cleavage of the germanium–hydrogen bond by aqueous F⁻ in germanium modeled as a Ge(GeH$_{3}$)$_{2}$(OH)–H cluster, 3 further explicit waters, etchant at 1 mol/L, an alternative to the lowest path found, associative path by r2SCAN-D4/SMD//B3LYP-D4 (remark: this method missed its lab check; rough, as a constrained structure stands in for a saddle; ωB97M-V's barriers for Ge and SiGe are far above those from measured etch rates) → Gibbs energy barrier at 25 °C (largest rise from the reactants or any minimum reached first) 127.0 kJ/mol
the gas-phase dissociation Ru(MeCp)2 → Ru(MeCp) + MeCp by B2GP-PLYP-D3(BJ)//ωB97X-D3(BJ) (remark: not checked against measurements) → bond dissociation energy at 0 K 6.29 eV
the aqueous cleavage of the B-O bond of B(OH)F-OSi(OH)3 (a cluster model of borosilicate glass) by acid hydrolysis with H3O⁺, 3 further explicit waters, etchant at 1 mol/L, associative path by ωB97M-V/SMD//B3LYP-D4 (remark: this method missed its lab check; probably too high, as the hydronium must stay beside the bond) → Gibbs energy of the product complex relative to the separated reactants (25 °C) 36.6 kJ/mol
gaseous ZrCp(NMe2)3, name: (cyclopentadienyl)tris(dimethylamido)zirconium by r2SCAN-D4//ωB97X-D3(BJ) (remark: not checked against measurements) → vertical ionization energy 6.54 eV, adiabatic ionization energy 6.37 eV
a-HfO$_{2}$-coated a-InGaZnO$_{4}$, Ga atom (bonded to 4 O at 1.82 to 1.90 Å; 2.9 Å from the defect's centre; 6.9 Å into the amorphous InGaZnO4 from the interface) at an O vacancy (charge +2; 5.2 Å into the amorphous InGaZnO4 from the interface) in a stack by HSE06 (remark: one small model of the interface; includes a wider rearrangement of the stack; atoms move off their sites) → intrinsic-atomic-orbital (IAO) charge of Ga (ground state) 1.05 e
GaN (wurtzite), Lu content 33.3% of cation sites, (0001) film at +1% biaxial strain, one quasi-random Ga32Lu16N48 cell by r2SCAN+rVV10 → mean Born effective charge of Ga (perpendicular to c) 2.73 e, mean Born effective charge of Ga (along c) 2.81 e, mean Born effective charge of Lu (perpendicular to c) 2.83 e, mean Born effective charge of Lu (along c) 3.25 e, mean Born effective charge of N (perpendicular to c) -2.77 e, mean Born effective charge of N (along c) -2.95 e
SiH$_{3}$ adsorbed on the clean RuAl(110) surface, coverage 1.00 per nm², intact by vdW-DF2 (remark: partly dissociated, with a bond stretched by over 18%; at best metastable, as a reacted form is lower in r2SCAN+rVV10) → shortest bond from adsorbate Si to surface Ru 2.55 Å
CHCHCCCH* fragmentation step giving CHCHC* + CHC* on a CoSi(100) slab with an Co/Si mixed termination by RPBE//rev-vdW-DF2 (remark: not checked against measurements) → reaction energy (each species adsorbed separately) 0.61 eV
Si, substitutional Pd atom, net spin 1 μB at charge +1 and 0 μB at charge 0 by HSE06 (remark: the spin is unsure; other motions may carry the capture; the carrier changes its orbital on the way; such barriers missed their lab check, and real ones can be far lower) → Marcus capture barrier (electron capture at charge +1) 0.56 eV
gaseous Sc(OH)⁻, doublet, anion of: hydroxoscandium by ωB97X-D3(BJ) → harmonic wavenumber (mode 2 of 4 in ascending order) 51 cm-1, harmonic wavenumber (mode 3 of 4 in ascending order) 600 cm-1, harmonic wavenumber (mode 4 of 4 in ascending order) 4022 cm-1
amorphous In-Ga-Zn oxide (In:Ga:Zn = 1:4:1), O atom (bonded to 2 Ga and 1 Zn at 1.84 to 1.96 Å), defect-free, quenched sample 1 by r2SCAN with semicore states (remark: such values missed their lab check; a learned potential made the glass) → quadrupole coupling C_Q of ¹⁷O 6.57 MHz
porous OSG (SiCOH) network of composition Si$_{27}$C$_{18}$O$_{45}$H$_{54}$ with three Si atoms for every two methyl groups, reaction Si-O + NH3 → Si-NH2 + H-O of one molecule with one Si-O bond, at one 1.62 Å bond picked as typical, with the attacked Si bonded to 3 O and 1 C, and the leaving O to 2 Si at an angle of 141° to the bond by r2SCAN on r2SCAN+rVV10 geometries (remark: not checked against measurements; the glass is a bond-switching model) → energy of the molecule beside the bond before it reacts (relative to the free gas and the empty glass) -0.17 eV
Ge(100)-(2×1):H with one H per dimer atom, reaction Ge-H* + SiH3Cl → Ge-SiH3* + HCl, 1.28 nm² cell by rev-vdW-DF2//r2SCAN+rVV10 (remark: r2SCAN+rVV10 missed its lab check on barriers) → activation barrier (from the adsorbed state) 1.55 eV, transition-state energy (relative to the separated reactants) 1.30 eV
gas-phase dissociation TaCl2(OMe)⁺ → TaCl2⁺ + OCH3 by ωB97M-V//ωB97X-D3(BJ) (remark: not checked against measurements) → dissociation energy at 0 K 5.88 eV
unsupported 6-cation-layer slab model of the brookite TiO$_{2}$ (001) surface, indexed on a 9.2 × 5.4 × 5.1 Å cell, with 2 HCl taken up on each face per 50 Å² cell by r2SCAN+rVV10 (remark: not checked against measurements) → surface energy (mean of both faces, relative to the crystal and free HCl at 0 K) 0.47 J/m², energy change from the bare film (per HCl taken up, negative if favorable) -1.462 eV
Σ13 (431)[-111] symmetric tilt grain boundary in L12 Al3Sc by r2SCAN (remark: not checked against measurements) → work of separation 2.08 J/m²